| Crystal | Space group | Method | Remark | Calculated binding energy of the exciton that the optical gap counts [eV] |
|---|---|---|---|---|
| Sr5As3H | P63/mcm, #193 | the Wannier-Mott model (on r2SCAN's masses and permittivity) | by the Wannier-Mott model | 0.03 |
| La2NbSiN5 | Cc, #9 | the Wannier-Mott model (on r2SCAN's masses and permittivity) | by the Wannier-Mott model | 0.10 |